We ran r2SCAN on a silver substitutional on rhodium (next to 6 Sc and 2 Zr) in Sc5ZrRh6 (No. 12) (substituted fraction x = 1/18) and found that its ΔE_sub is 1.94 eV. We ran LDA on a slab model of the (010) surface of Ti2Al (~9 Å thick, outermost Al replaced by In) and found that its theoretical band gap Eg is 0.00 eV. When Na3GaI4 (No. 139) is calculated with PBEsol, the bulk modulus B is 18 GPa. When neutral platinum on the scandium site in ScRhPt2 (No. 123) (simulation box of 32 atoms) is calculated with PBEsol, the electronic DOS in a window of about ±0.4 eV centered on the Fermi energy is 0.828 states/eV per atom. We ran rVV10 on AsSe2 (C2/m) and found that its orientationally averaged effective hole mass (harmonic average) is 0.176 m_e. When a silver substitutional on palladium in Sc4RhPd2Ga (No. 166) (substituted fraction x = 1/8) is calculated with SOGGA (remark: doubtful: it includes the strain energy of another functional's geometry), the ΔE_sub is 1.12 eV. When a (110) slab of Mg4Au3Ga (No. 123) (4.6 Å thick) is calculated with r2SCAN, the surface formation energy is 0.84 J m-2. When a (110) slab of ScHfZn2 (No. 123) (4.6 Å thick) is calculated with r2SCAN, the WF is 3.70 eV. When neutral boron on the nickel site (site 2 of 3) in Ni7B3 (No. 186) (simulation box of 40 atoms) is calculated with r2SCAN, the electronic DOS in a window of about ±0.4 eV centered on the Fermi energy is 0.603 states/eV per atom. When a neutral vacancy on the silicon sublattice (8-fold site) in NbNiSi2 (No. 129) (relative to the pure elements, supercell of 32 atoms) is calculated with OFR2 (remark: doubtful: it includes the strain energy of another functional's geometry), the E_form is 2.35 eV. We ran PBEsol on CaZnO2 (No. 62) and found that its Debye temperature from elastic constants is 518.4 K. When a slab model of the (110) surface of W2PtPd3 (thickness t ≈ 9 Å (ordered-cell indices), Ni substitution at the outermost Pd sites) is calculated with HSE06, the electronic DOS in a window of about ±0.2 eV centered on the Fermi energy is 0.427 states/eV per atom. We ran HSE06 on a (001) slab of TiIrGe (No. 62) (11.0 Å thick) and found that its electronic DOS in a window of about ±0.2 eV centered on the Fermi energy is 0.382 states/eV per atom. When Ti2Rh3 (I4/mmm) is calculated with PET-OMAD-S (machine-learned potential), the G_VRH is 44.13 GPa, the Hill-averaged Young's modulus is 123.2 GPa, the elastic constant C11 is 233.1 GPa, the elastic constant C12 is 213.4 GPa, the elastic constant C13 is 154.6 GPa and the elastic constant C33 is 259.5 GPa. We ran r2SCAN on the (110) surface of SrCaAuAl (Amm2) (6.2 Å film) and found that its surface formation energy is 0.65 J m-2. When a neutral interstitial nitrogen atom in Cr8Co (No. 139) (simulation box of 27 atoms) is calculated with r2SCAN, the electronic DOS in a window of about ±0.4 eV centered on the Fermi energy is 0.798 states/eV per atom, the electron spin polarization in an energy window around EF is -1.40 %, the total magnetic moment per cell is 7.108 Bohr magnetons and the maximum spin magnetic moment on a single atom is 1.675 Bohr magnetons.